Computed values

Task: estimate the r2SCAN meta-GGA result for the (010) surface of YNbN2 in Pnma (8.1 Å film).
Answer: WF 3.4 eV

Q: What does rev-vdW-DF2 give for the (0001) surface of RhAl3 in P63/mmc (15.5 Å film)?
A: The WF is 4.0 eV.

Q: What does HSE06 hybrid DFT give for a (110) slab of Ga2PdRu (about 9 Å thick, with Sn for the outermost Ga)?
A: The WF is 4.3 eV.

Task: estimate the rev-vdW-DF2 result for InRh3Mg2(101) surface in P4/mmm, tetragonal (11.9 Å film).
Answer: WF 4.1 eV

Task: estimate the r2SCAN meta-GGA result for a (110) slab of IrMnTi4 (about 8 Å thick, with Pt for the outermost Ir).
Answer: WF 4.3 eV

Q: What does DFT (PBEsol) give for ordered FeGe0.5Si0.5(110) surface in P4/mmm, tetragonal (3.9 Å film)?
A: The WF is 4.8 eV.

Task: estimate the BLYP result for Zn2Ni3Hf(10-10) surface in P-3m1, trigonal (10.8 Å film).
Answer: WF 3.1 eV

Q: What does HSE06 hybrid DFT give for the (110) surface of AgTeF6 in Fm-3m (9.1 Å film) (remark: doubtful)?
A: The WF is 6.7 eV.

Task: estimate the r2SCAN meta-GGA result for Cu2Y3(100) surface in Cmmm, orthorhombic (4.4 Å film).
Answer: WF 3.0 eV

Q: What does DFT (PBEsol) give for a (001) film of Pd6NiAl2 (about 12 Å thick ({110} on the underlying tetragonal axes), with Ga for the outermost Al)?
A: The WF is 4.9 eV.

Task: estimate the rMS-RPBEl result for L1₂-ordered AgPd3(111) surface (11.3 Å film).
Answer: WF 4.9 eV

Q: What does HSE06 hybrid DFT give for Ir4Sc5Mg(110) surface in P4/mmm, tetragonal (8.9 Å film)?
A: The WF is 4.0 eV.